r²SCAN predicts that a neutral Ni-on-Cu antisite in Ni2CuAl2 (space group R3m) (35-atom cell) has an avg. 1NN radial relaxation around the defect (+ outward, − inward) of -0.021 Å and a largest host-atom relaxation distance of 0.038 Å. GGA-PBEsol predicts that a neutral Ga vacancy (site 4 of 4) in InGa7P8 (space group Amm2) (32-atom cell) has an avg. 1NN radial relaxation around the defect (+ outward, − inward) of -0.217 Å and a largest host-atom relaxation distance of 0.318 Å. r²SCAN predicts that the neutral Sc(Ag) defect (next to 5 Ag, 3 Sc and 2 Y) in orthorhombic Ag₄ScY (space group Cmmm) (calculated in a cell of 36 atoms) has an avg. 1NN radial relaxation around the defect (+ outward, − inward) of 0.062 Å and a largest host-atom relaxation distance of 0.274 Å. r²SCAN gives the neutral V(Nb) defect in half-Heusler CoGeNb (calculated in a cell of 48 atoms) an avg. 1NN radial relaxation around the defect (+ outward, − inward) of -0.095 Å and a largest host-atom relaxation distance of 0.095 Å.